Relaxed structures from a DFT study of these cases:
- tricarbonyl(trimethylenemethane)ruthenium adsorbed on a full inhibitor layer of butanethiol (bound by BuSH + F* → C4H9S* + HF; 4.2 per nm²) on amorphous HfO2 with 6.7 F per nm²
- the reaction [C4H9S]* + Ru(tmm)(CO)3 → [C4H9S]Ru(tmm)(CO)2* + CO (Ru(tmm)(CO)3 = tricarbonyl(trimethylenemethane)ruthenium) at a full inhibitor layer of butanethiol (bound by BuSH + F* → C4H9S* + HF; 4.2 per nm²) on amorphous HfO2 with 6.7 F per nm²
- the reaction Ru(tmm)(CO)3 → Ru(tmm)(CO)2* + CO (Ru(tmm)(CO)3 = tricarbonyl(trimethylenemethane)ruthenium) at a full inhibitor layer of butanethiol (bound by BuSH + F* → C4H9S* + HF; 4.2 per nm²) on amorphous HfO2 with 6.7 F per nm²
- tricarbonyl(trimethylenemethane)ruthenium adsorbed on a full inhibitor layer of butanethiol (bound by BuSH + F* → C4H9S* + HF; 4.2 per nm²), less one molecule per cell, on amorphous HfO2 with 6.7 F per nm²
- the reaction Ru(tmm)(CO)3 → Ru(tmm)(CO)2* + CO (Ru(tmm)(CO)3 = tricarbonyl(trimethylenemethane)ruthenium) at a full inhibitor layer of butanethiol (bound by BuSH + F* → C4H9S* + HF; 4.2 per nm²), less one molecule per cell, on amorphous HfO2 with 6.7 F per nm²
- the reaction [C4H9S]* + Ru(tmm)(CO)3 → [C4H9S]Ru(tmm)(CO)2* + CO (Ru(tmm)(CO)3 = tricarbonyl(trimethylenemethane)ruthenium) at a full inhibitor layer of butanethiol (bound by BuSH + F* → C4H9S* + HF; 4.2 per nm²), less one molecule per cell, on amorphous HfO2 with 6.7 F per nm²

They can include metastable forms and reference structures, such as a clean host or a free molecule. Learned potentials proposed many of the starting structures, and made any amorphous part.

A slab (C23F4H48Hf28O58RuS4), relaxed in r2SCAN+rVV10 with the first 49 atoms held:
166
Lattice="11.0452 0 0 -0.3012 10.8186 0 0 0 35" pbc="T T F"
H 3.936 6.808 6
O 4.147 7.473 6.655
H 0.503 1.544 7.021
H 2.618 3.776 7.005
O 1.034 0.885 7.479
O 1.971 3.436 7.627
H 6.892 8.544 7.691
O 1.544 9.102 7.869
O 9.528 8.735 8.066
Hf 3.057 7.979 8.209
H 4.377 10.627 8.22
O 2.018 6.307 8.3
O 4.565 9.685 8.311
O 6.901 8.257 8.61
Hf -0.088 9.996 8.559
O 10.165 4.413 8.75
Hf 2.333 1.742 8.914
O 4.261 1.958 8.916
Hf 1.026 4.792 8.981
H 6.879 6.044 8.958
O 9.872 0.572 9.287
O 6.962 5.309 9.578
O 7.571 2.533 9.751
Hf 8.725 8.243 9.782
O 1.72 0.124 9.932
Hf 5.617 9.168 10.042
O 1.548 3.061 10.13
Hf 8.717 4.309 10.109
O 3.958 7.954 10.117
Hf 5.618 2.347 10.356
O 9.403 6.454 10.389
O 10.53 9.066 10.431
O 5.564 0.263 10.567
Hf 8.797 1.012 10.78
O 7.66 9.826 10.836
O 0.983 5.385 10.872
O 5.046 4.194 10.951
O 6.887 7.56 10.973
O 9.74 2.813 11.216
Hf 6.206 5.764 11.69
O 1.466 8.172 11.661
Hf 0.733 10.249 11.7
Hf -0.152 6.857 11.828
Hf 0.517 3.438 11.92
O 7.726 4.499 11.956
O 4.279 2.079 12.061
O 6.846 1.814 12.203
Hf 3.387 7.977 12.179
O 5.192 9.052 12.168
O 9.966 0.2 12.254
O 4.172 6.146 12.348
O 1.009 1.506 12.363
O 10.282 5.04 12.605
O 2.79 10.181 12.577
Hf 5.162 0.328 12.682
Hf 7.371 8.693 12.748
Hf 4.016 3.97 12.784
O 9.389 8.108 12.814
O 2.031 4.157 13.2
O 6.8 6.854 13.43
O 6.692 10.437 13.532
Hf 7.365 3.178 13.601
O 5.762 4.385 13.606
O 0.406 9.9 13.709
O 0.392 6.842 13.932
Hf 10.752 1.073 13.985
O -0.05 3.145 14.221
O 8.813 1.787 14.334
O 2.977 8.075 14.26
O 3.761 2.812 14.518
O 4.39 0.149 14.609
Hf 10.28 5.125 14.587
Hf 2.207 10.061 14.733
O 8.267 4.76 14.755
Hf 10.131 8.608 14.765
O 6.387 1.835 14.905
O 7.867 8.677 14.945
O 1.527 1.192 15.076
Hf 1.902 3.296 15.108
Hf 7.868 0.218 15.179
Hf 7.511 6.628 15.288
O 9.555 10.525 15.315
Hf 1.896 6.827 15.422
O 3.354 5.296 15.536
O 9.5 6.815 15.612
O 0.85 5.007 15.818
O 0.89 8.609 15.826
Hf 4.628 1.68 15.927
F 5.567 7.003 16.071
F 5.334 3.594 16.589
H 9.572 3.651 16.589
F 2.894 2.737 16.886
Hf 4.575 5.428 17.061
S 3.169 10.451 17.141
S 6.673 0.809 17.358
H 10.028 1.219 17.402
H 7.496 3.239 17.571
C 9.54 4.008 17.629
H 9.953 5.02 17.656
S 7.204 5.59 17.737
S 2.79 7.133 17.894
O 8.934 9.275 17.906
H 0.986 10.034 17.968
H 1.719 0.929 18.133
H 0.404 3.161 18.117
C 8.076 4.02 18.06
C 1.771 10.727 18.282
C 9.97 1.621 18.418
C 10.413 3.074 18.466
H 1.858 4.959 18.477
C 8.347 8.475 18.502
F 4.219 4.567 18.745
H 8.939 1.507 18.756
H 0.723 6.283 18.758
C 1.759 5.963 18.889
H 5.344 10.178 18.934
C 6.415 0.125 19.02
H 10.597 0.989 19.044
H 7.99 3.865 19.137
H 7.041 10.488 19.365
H 5.043 1.692 19.549
H 10.423 3.422 19.505
Ru 7.551 7.159 19.575
C 2.191 10.466 19.72
H 2.649 9.475 19.78
C 5.963 1.245 19.945
H 6.706 2.05 19.947
C 5.799 7.799 19.864
H 3.267 0.366 20.007
H 9.677 5.298 20.042
C 2.202 5.993 20.345
H 10.317 6.996 20.325
O 4.819 8.195 20.322
H 3.292 6.009 20.377
C 9.475 6.314 20.354
H 0.232 9.88 20.39
H 1.964 3.874 20.578
H 0.92 0.743 20.715
C 1.039 10.549 20.716
H 1.861 6.922 20.819
H 7.446 4.654 20.992
C 1.722 4.783 21.141
H 0.632 4.806 21.251
C 7.316 5.693 21.274
C 8.456 6.546 21.329
C 5.73 0.76 21.372
H 4.777 10.7 21.358
C 8.164 7.937 21.532
H 8.98 8.648 21.488
H 6.682 0.428 21.801
H 4.143 2.156 21.84
H 6.475 5.9 21.925
C 1.482 10.183 22.126
C 5.114 1.851 22.238
H 7.337 8.208 22.179
H 1.89 9.17 22.156
H 5.748 2.741 22.262
H 3.465 4.6 22.406
H 2.564 0.045 22.475
C 2.385 4.723 22.511
H 0.655 10.229 22.836
H 2.008 3.892 23.11
H 2.215 5.646 23.072
H 4.966 1.517 23.266
C 10.782 6.764 23.598
O 10.274 5.841 23.995

A slab (C22F4H48Hf28O57RuS4), relaxed in r2SCAN+rVV10 with the first 49 atoms held:
164
Lattice="11.0452 0 0 -0.3012 10.8186 0 0 0 35" pbc="T T F"
H 3.936 6.808 6
O 4.147 7.473 6.655
H 0.503 1.544 7.021
H 2.618 3.776 7.005
O 1.034 0.885 7.479
O 1.971 3.436 7.627
H 6.892 8.544 7.691
O 1.544 9.102 7.869
O 9.528 8.735 8.066
Hf 3.057 7.979 8.209
H 4.377 10.627 8.22
O 2.018 6.307 8.3
O 4.565 9.685 8.311
O 6.901 8.257 8.61
Hf -0.088 9.996 8.559
O 10.165 4.413 8.75
Hf 2.333 1.742 8.914
O 4.261 1.958 8.916
Hf 1.026 4.792 8.981
H 6.879 6.044 8.958
O 9.872 0.572 9.287
O 6.962 5.309 9.578
O 7.571 2.533 9.751
Hf 8.725 8.243 9.782
O 1.72 0.124 9.932
Hf 5.617 9.168 10.042
O 1.548 3.061 10.13
Hf 8.717 4.309 10.109
O 3.958 7.954 10.117
Hf 5.618 2.347 10.356
O 9.403 6.454 10.389
O 10.53 9.066 10.431
O 5.564 0.263 10.567
Hf 8.797 1.012 10.78
O 7.66 9.826 10.836
O 0.983 5.385 10.872
O 5.046 4.194 10.951
O 6.887 7.56 10.973
O 9.74 2.813 11.216
Hf 6.206 5.764 11.69
O 1.466 8.172 11.661
Hf 0.733 10.249 11.7
Hf -0.152 6.857 11.828
Hf 0.517 3.438 11.92
O 7.726 4.499 11.956
O 4.279 2.079 12.061
O 6.846 1.814 12.203
Hf 3.387 7.977 12.179
O 5.192 9.052 12.168
O 9.966 0.2 12.254
O 4.172 6.146 12.349
O 1.009 1.506 12.362
O 10.282 5.041 12.605
O 2.79 10.181 12.577
Hf 5.161 0.328 12.682
Hf 7.371 8.693 12.749
Hf 4.016 3.97 12.784
O 9.389 8.108 12.814
O 2.031 4.158 13.2
O 6.801 6.854 13.43
O 6.692 10.437 13.533
Hf 7.365 3.178 13.601
O 5.763 4.385 13.607
O 0.406 9.9 13.709
O 0.393 6.842 13.932
Hf 10.752 1.073 13.985
O -0.051 3.145 14.221
O 8.813 1.787 14.334
O 2.977 8.075 14.26
O 3.761 2.813 14.519
O 4.389 0.149 14.609
Hf 10.28 5.126 14.587
Hf 2.206 10.06 14.733
O 8.268 4.76 14.754
Hf 10.132 8.607 14.765
O 6.387 1.836 14.907
O 7.867 8.677 14.946
O 1.527 1.192 15.075
Hf 1.901 3.296 15.108
Hf 7.868 0.218 15.179
Hf 7.512 6.629 15.289
O 9.555 10.525 15.315
Hf 1.897 6.826 15.423
O 3.355 5.297 15.54
O 9.501 6.815 15.612
O 0.85 5.006 15.817
O 0.891 8.609 15.826
Hf 4.627 1.68 15.928
F 5.568 7.005 16.071
F 5.329 3.593 16.595
H 9.569 3.642 16.581
F 2.891 2.736 16.888
Hf 4.578 5.431 17.064
S 3.166 10.451 17.142
S 6.666 0.799 17.357
H 10.008 1.209 17.382
H 7.488 3.239 17.554
C 9.535 3.995 17.621
H 9.954 5.004 17.654
S 7.208 5.59 17.736
S 2.786 7.128 17.897
O 8.946 9.283 17.923
C 8.07 4.014 18.05
H 0.976 10.037 17.957
H 1.712 0.931 18.125
H 0.395 3.141 18.119
C 1.761 10.728 18.276
C 9.955 1.603 18.401
H 1.878 4.933 18.442
C 10.401 3.054 18.459
C 8.359 8.477 18.511
H 8.925 1.488 18.742
H 0.718 6.235 18.712
F 4.237 4.58 18.756
C 1.756 5.932 18.861
H 5.342 10.172 18.941
C 6.406 0.126 19.023
H 10.583 0.964 19.019
H 7.981 3.853 19.126
H 7.036 10.5 19.376
H 5.021 1.689 19.526
H 10.402 3.396 19.5
Ru 7.565 7.155 19.58
C 2.173 10.466 19.715
H 2.634 9.476 19.776
C 5.941 1.252 19.934
H 6.679 2.062 19.933
C 5.813 7.792 19.872
H 3.245 0.368 20.009
H 9.689 5.292 20.026
C 2.159 5.951 20.329
C 9.494 6.307 20.344
H 10.337 6.988 20.305
O 4.829 8.184 20.326
H 3.247 5.998 20.397
H 0.209 9.877 20.368
H 2.07 3.826 20.559
H 0.896 0.737 20.707
C 1.014 10.543 20.703
H 1.775 6.861 20.806
H 0.591 4.645 21.044
H 7.47 4.648 20.989
C 1.683 4.711 21.078
C 7.342 5.686 21.274
C 8.485 6.537 21.329
C 5.699 0.782 21.365
H 4.747 10.721 21.355
C 8.19 7.927 21.535
H 9.005 8.641 21.487
H 6.648 0.454 21.804
H 4.11 2.188 21.807
H 6.506 5.891 21.932
H 1.858 9.155 22.139
C 1.449 10.168 22.115
C 5.077 1.881 22.216
H 5.714 2.769 22.241
H 7.368 8.195 22.189
H 2.53 0.026 22.473
C 2.148 4.709 22.528
H 3.238 4.76 22.584
H 0.617 10.213 22.821
H 1.827 3.806 23.051
H 1.745 5.569 23.069
H 4.918 1.554 23.245
